We ran HSE06 on a nitrogen substitutional on oxygen (next to 1 Cu and 2 W) in W2GaCuO8 (space group C2/c, #15) (1 in 32) and found that its calculated largest eigenvalue gap in the neighborhood of the Fermi level is 1.140 eV, its calculated occupied-unoccupied gap is 0.414 eV, its M_tot per cell is 1 Bohr magnetons and its largest on-site spin moment is 0.737 Bohr magnetons.
When a sulfur substitutional on oxygen (site 3 of 4) in CuK6Si2O8 (space group P-1, #2) (4.17% S) is calculated with PBEsol (remark: doubtful), the calculated largest eigenvalue gap in the neighborhood of the Fermi level is 1.206 eV.
We ran HSE06 on FeZn14S6Se9 (space group P1, #1) and found that its calculated largest eigenvalue gap in the neighborhood of the Fermi level is 2.483 eV, its calculated occupied-unoccupied gap is 2.483 eV and its largest on-site spin moment is 3.551 Bohr magnetons.
When a tellurium substitutional on chlorine (1-fold site) in tetrapotassium decachloro-μ-oxodiruthenate (space group I4/mmm, #139) (1 in 20) is calculated with PBEsol (remark: doubtful: it relaxed to a cell whose proportions differ from the given one's by over 8%), the calculated largest eigenvalue gap in the neighborhood of the Fermi level is 0.230 eV and the calculated occupied-unoccupied gap is 0.000 eV.
We ran HSE06 on a vanadium substitutional on titanium in ilmenite-type nickel titanium trioxide (1 in 8) (remark: not the ground state; doubtful) and found that its calculated largest eigenvalue gap in the neighborhood of the Fermi level is 2.682 eV, its calculated occupied-unoccupied gap is 2.682 eV, its M_tot per cell is 15 Bohr magnetons and its largest on-site spin moment is 1.713 Bohr magnetons.
When Br substituting for S (site 9 of 9) in Sn4PtS9Se (space group Cm) (11.1% Br) is calculated with rVV10, the calculated largest eigenvalue gap in the neighborhood of the Fermi level is 0.667 eV and the calculated occupied-unoccupied gap is 0.000 eV.
When Cd5MgS2Se4 (space group R3, #146) is calculated with GW (G0W0 from r2SCAN), the calculated largest eigenvalue gap in the neighborhood of the Fermi level is 2.151 eV and the calculated occupied-unoccupied gap is 2.151 eV.
We ran DD-r2SCANH on ordered Mg0.5Cd0.5S0.75Te0.25 (space group R3m, #160) and found that its calculated largest eigenvalue gap in the neighborhood of the Fermi level is 2.034 eV and its calculated occupied-unoccupied gap is 2.034 eV.